{"formula": "hexagonal KNi5Cu3", "sg": "P6_3/mmc", "xc": "r2SCAN", "formation energy [eV per atom]": 0.36}
{"formula": "trigonal HfMnNiZn2Ge4", "sg": "P3m1", "xc": "r2SCAN", "largest atomic magnetic moment [μB]": 4.06, "saturation magnetization [T]": 0.01, "spin polarization ratio at the Fermi energy (absolute value) [%]": 15, "ferromagnetic stabilization energy relative to the lowest competing magnetic order [meV per magnetic atom]": -33}
{"formula": "orthorhombic RbTiCdAs2", "sg": "Pmmn", "xc": "r2SCAN", "largest atomic magnetic moment [μB]": 0.76, "ferromagnetic stabilization energy relative to the lowest competing magnetic order [meV per magnetic atom]": -31}
{"formula": "Ni3In2Bi5", "sg": "P-3m1", "xc": "r2SCAN+rVV10", "D_calc [g cm⁻³]": 8.46, "decomposition energy (negative if stable) [meV atom⁻¹]": 105, "E_coh [eV per atom]": 3.26, "DOS at EF [per eV per atom]": 0.37}
{"formula": "monoclinic NiTiMoO6", "sg": "P2_1/c", "xc": "r2SCAN+U", "formation energy [eV per atom]": -2.24}
{"formula": "GaV4O10", "sg": "C2/m", "xc": "r2SCAN", "remark": "the magnetic order is undecided", "magnetic moment per atom [μ_B/atom]": 0.00}
{"formula": "hexagonal Co2BeB(10-11) slab", "sg": "P-6m2", "xc": "r2SCAN", "surface energy [J/m²]": 2.34}
{"formula": "orthorhombic Rb2NiO3", "sg": "Cmcm", "xc": "r2SCAN", "formation energy [eV per atom]": -1.21}
{"formula": "monoclinic IrCuSi2", "sg": "C2/m", "xc": "r2SCAN", "formation energy [eV per atom]": -0.25}
{"formula": "monoclinic VF4 (vanadium tetrafluoride)", "sg": "P2_1/c", "xc": "r2SCAN", "shear modulus [GPa]": 18, "elastic modulus (E) [GPa]": 41}
{"formula": "orthorhombic Cs2CaTe2", "sg": "Ibam", "xc": "r2SCAN", "shear modulus [GPa]": 4, "elastic modulus (E) [GPa]": 12}
{"formula": "monoclinic GdNiO2", "sg": "C2/m", "xc": "HSE06", "theoretical Eg [eV]": 2.72}
{"formula": "GeSe", "sg": "P63mc", "xc": "optB86b-vdW", "magnetic moment per atom [μ_B/atom]": 0.00}
{"formula": "Gd2CrNiSi4", "sg": "Pmmn", "xc": "r2SCAN", "largest atomic magnetic moment [μB]": 7.10, "saturation magnetization [T]": 0.00, "spin polarization ratio at the Fermi energy (absolute value) [%]": 0.00, "ferromagnetic stabilization energy relative to the lowest competing magnetic order [meV per magnetic atom]": -107}
{"formula": "Ti12Mn12N5", "sg": "F-43m", "case": "(110) surface", "xc": "PBEsol", "surface energy [J/m²]": 2.89}
{"formula": "monoclinic ZnTi2GeS6", "sg": "Cm", "xc": "r2SCAN", "magnetic moment per atom [μ_B/atom]": 0.00}
{"formula": "monoclinic PdCr2Se4", "sg": "C2/m", "xc": "r2SCAN+rVV10", "volume [A^3/atom]": 19.3}
{"formula": "trigonal Zn5N3", "sg": "P-3m1", "xc": "r2SCAN", "formation energy [eV per atom]": 0.01}
{"formula": "orthorhombic ZrMoMn", "sg": "Imma", "case": "spin-restricted", "xc": "r2SCAN", "volume [A^3/atom]": 16.2}
{"formula": "orthorhombic La2Sc3Ni5", "sg": "Pmmn", "xc": "r2SCAN", "volume [A^3/atom]": 18.9}
{"formula": "LaPd6Si3", "sg": "P21/m", "xc": "r2SCAN", "D_calc [g cm⁻³]": 8.53, "decomposition energy (negative if stable) [meV atom⁻¹]": 118, "E_coh [eV per atom]": 4.95, "DOS at EF [per eV per atom]": 0.43}
{"formula": "orthorhombic ordered In0.5Ga0.5VO3", "sg": "Pna2_1", "xc": "HSE06", "magnetic moment per atom [μ_B/atom]": 0.00}
{"formula": "orthorhombic FeGeTe3", "sg": "Pmn2_1", "xc": "r2SCAN+rVV10", "formation energy [eV per atom]": -0.06}
{"formula": "NiFe4W3O16", "sg": "C2", "xc": "r2SCAN+U", "formation energy [eV per atom]": -1.88}
{"formula": "Co2MnSi", "sg": "Cmcm", "case": "(001) surface", "xc": "r2SCAN", "vacuum work function [eV]": 4.61}
{"formula": "α-mercury", "sg": "R-3m", "measured": "density = 14.492 g/cm³ (rhombohedral, X-ray density), cohesive energy = 0.69 eV per atom (solid)", "xc": "r2SCAN+rVV10", "D_calc [g cm⁻³]": 13.37, "E_coh [eV per atom]": 0.74, "DOS at EF [per eV per atom]": 0.293}
{"formula": "KMgIrH6", "sg": "P3m1", "xc": "r2SCAN", "formation energy [eV per atom]": -0.39}
{"formula": "Ti2MnFe3", "sg": "R-3m", "case": "double counting: fixed, kelvin: 600", "xc": "r2SCAN+DMFT at 600 K with a fixed double counting", "spectral weight on magnetic ions normalised to the total at the poorer edge of the DMFT energy gap, assigned 0 if there is no gap or a broad band sets it [%]": 0.00}
{"formula": "orthorhombic Hf2S5", "sg": "Pbcn", "xc": "r2SCAN+rVV10", "formation energy [eV per atom]": -1.35}
{"formula": "orthorhombic Mn2MoF7(110) slab", "sg": "C222_1", "xc": "r2SCAN", "surface energy [J/m²]": 0.65}
{"formula": "cubic lithium iodide(110) slab", "xc": "r2SCAN", "surface energy [J/m²]": 0.17}
{"formula": "monoclinic Ti7B3", "sg": "P2_1/m", "xc": "r2SCAN", "magnetic moment per atom [μ_B/atom]": 0.00}